Calculated properties

a mean-field microkinetic model on optB88-vdW//rev-vdW-DF2 (worse than guessing on published processes) gives thermal ALD of Ni2Al3 on Al-terminated Ni2Al3(10-11) from Ni(iPr-dad)2, then Al(N(CH3)2)3, then H2 (doses: 10 Pa for 2 s then 100 Pa for 10 s then 100 Pa for 10 s, with 5 s purges, iPr-dad: 1,4-diisopropyl-1,4-diazabutadiene) (remark: this model missed its lab check; the precursor already loosens a ligand as it lands; the model has no sink for the precursor's carbon, so any that stays limits growth; no growth of Ni2Al3, with solid AlN favoured; that may be false, as this functional puts deposition too far uphill) a net Al gain per ALD cycle at a substrate temperature of 100 °C of 0.00 atoms/nm² and a net Ni gain per ALD cycle at a substrate temperature of 100 °C of 0.00 atoms/nm². a mean-field microkinetic model on RPBE//rev-vdW-DF2 (worse than guessing on published processes) predicts that thermal ALD of CuAl2 on Al/Cu-terminated θ-CuAl2(101) from Cu(P(CH3)3)(acac), then Al(CH3)3 (doses: 10 Pa for 2 s then 100 Pa for 10 s, with 5 s purges, acac: acetylacetonate) (remark: this model missed its lab check; growth from the precursor alone may be false; the precursor already loosens a ligand as it lands; the model has no sink for the precursor's carbon, so any that stays limits growth; saturation is unsure, as dense layers rebuild the surface; the cycles deposit an excess of the co-reactant's metal, with solid Al2O3 favoured; the co-reactant alone keeps depositing its own metal) has a net Al gain per ALD cycle at a substrate temperature of 400 °C of 28 atoms/nm² and a net Cu gain per ALD cycle at a substrate temperature of 400 °C of 0.00 atoms/nm². a mean-field microkinetic model on optB88-vdW//rev-vdW-DF2 (worse than guessing on published processes) predicts that thermal ALD of CuAl on Al/Cu-terminated η2-CuAl(001) (axes b < c < a) from [CuI]3, then AlCl3, then H2 (doses: 10 Pa for 2 s then 100 Pa for 10 s then 100 Pa for 10 s, with 5 s purges) (remark: this model missed its lab check; growth may be false or begin too cold, as the functionals may put it too far downhill; growth from the precursor alone may be false; saturation is unsure, as dense layers rebuild the surface; unlimited, CVD-like growth from an endless supply of gas, off the film's composition, with solid CuI favoured) has a net Al gain per ALD cycle at a substrate temperature of 100 °C of 0.00 atoms/nm², a net Cu gain per ALD cycle at a substrate temperature of 100 °C of 0.46 atoms/nm², a net Al gain per ALD cycle at a substrate temperature of 200 °C of 0.00 atoms/nm² and a net Cu gain per ALD cycle at a substrate temperature of 200 °C of 150 atoms/nm².